Compound; Case; Functional; Remark; Result
N2H4* dissociation to NH2NH* and H* on the Rh(111) surface at a Cp precoverage of 1.3 nm⁻²; 1.57 nm² cell; harmonic transition-state theory on optB88-vdW//rev-vdW-DF2; the same calculation in rev-vdW-DF2 missed its lab check on clean surfaces' barriers; "decadic logarithm of the forward rate coefficient in s⁻¹ at 200 °C 6.8; decadic logarithm of the forward rate coefficient in s⁻¹ at 300 °C 7.9; decadic logarithm of the forward rate coefficient in s⁻¹ at 400 °C 8.6; log10 of the reverse reaction rate per site in s⁻¹ at unit coverages and 300 °C 3.7"
surface reaction CH3OH(ad) → CH3O(ad) + H(ad) on ethylbenzene-modified Ru(10-15) (1.8 molecules nm⁻²); 1.69 nm² cell, PhEt: ethylbenzene; harmonic transition-state theory on rev-vdW-DF2; this method missed its lab check on clean surfaces' barriers; "decadic logarithm of the forward rate coefficient in s⁻¹ at 200 °C 10.6; decadic logarithm of the forward rate coefficient in s⁻¹ at 300 °C 10.9; decadic logarithm of the forward rate coefficient in s⁻¹ at 400 °C 11.1; log10 of the reverse reaction rate per site in s⁻¹ at unit coverages and 300 °C 0.9"
conversion of adsorbed Cp to adsorbed CHCHCHCHCH on Ir(100); -; harmonic transition-state theory on RPBE//rev-vdW-DF2; -; "decadic logarithm of the forward rate coefficient in s⁻¹ at 200 °C 2.6; decadic logarithm of the forward rate coefficient in s⁻¹ at 300 °C 4.4; decadic logarithm of the forward rate coefficient in s⁻¹ at 400 °C 5.6; log10(k_rev/s⁻¹) at 300 °C 7.6"
elementary step MoOCl3* → MoOCl2* + Cl* on Zn-covered Mo(110) with 14.3 preadsorbed Zn atoms per nm²; 1.12 nm² cell; harmonic transition-state theory on RPBE//rev-vdW-DF2; may be too fast, as any rise to the separated fragments isn't counted; "decadic logarithm of the forward rate coefficient in s⁻¹ at 200 °C 9.7; decadic logarithm of the forward rate coefficient in s⁻¹ at 300 °C 10.3; decadic logarithm of the forward rate coefficient in s⁻¹ at 400 °C 10.6; log10 of the probability of reaction per surface impingement from the gas at 300 °C -5.0"
dissociation of adsorbed HF into adsorbed F and H on Si-terminated ZrSi2(021), lattice axes ordered c < a < b; -; harmonic transition-state theory on RPBE//rev-vdW-DF2; -; "decadic logarithm of the forward rate coefficient in s⁻¹ at 200 °C 12.9; decadic logarithm of the forward rate coefficient in s⁻¹ at 300 °C 12.9; decadic logarithm of the forward rate coefficient in s⁻¹ at 400 °C 12.8; log10 of the reverse reaction rate per site in s⁻¹ at unit coverages and 300 °C 0.3; log10 of the probability of reaction per surface impingement from the gas at 300 °C -1.0"
reaction Ni(cyclo[CCHCHCHCH])(Cp)* → Ni(Cp)* + cyclo[CCHCHCHCH]* on Ni-terminated δ-Ni2Si(100) (axes b < a < c); -; harmonic transition-state theory on r2SCAN+rVV10//rev-vdW-DF2; "the same calculation in rev-vdW-DF2 missed its lab check on barriers; an adsorbate's ring lies on the surface, and has nearly left its metal"; "decadic logarithm of the forward rate coefficient in s⁻¹ at 200 °C 7.2; decadic logarithm of the forward rate coefficient in s⁻¹ at 300 °C 8.2; decadic logarithm of the forward rate coefficient in s⁻¹ at 400 °C 8.9"
the reaction SiHOC(CH3)(CHC(CH3)(O))* → SiOC(CH3)(CHC(CH3)(O))* + H* on Co/Si-terminated CoSi2(110); -; harmonic transition-state theory on rev-vdW-DF2; this method missed its lab check on barriers; "decadic logarithm of the forward rate coefficient in s⁻¹ at 200 °C 8.8; decadic logarithm of the forward rate coefficient in s⁻¹ at 300 °C 9.6; decadic logarithm of the forward rate coefficient in s⁻¹ at 400 °C 10.2; log10 of the reverse reaction rate per site in s⁻¹ at unit coverages and 300 °C 11.6"
Nb(CH3)3Cl2* → Nb(CH3)3Cl* + Cl* over Si-terminated NbSi2(10-12) in the presence of 3.3 N(CH3)2 per nm²; 1.53 nm² cell; harmonic transition-state theory on optB88-vdW//rev-vdW-DF2; "the same calculation in rev-vdW-DF2 missed its lab check on clean surfaces' barriers; the layer rearranges into a higher form than its reference, and a lower one may exist; the surface itself rearranges; the search may have missed a lower arrangement of the layer; may be too fast, as any rise to the separated fragments isn't counted"; "decadic logarithm of the forward rate coefficient in s⁻¹ at 200 °C 13.0; decadic logarithm of the forward rate coefficient in s⁻¹ at 300 °C 13.1; decadic logarithm of the forward rate coefficient in s⁻¹ at 400 °C 13.1"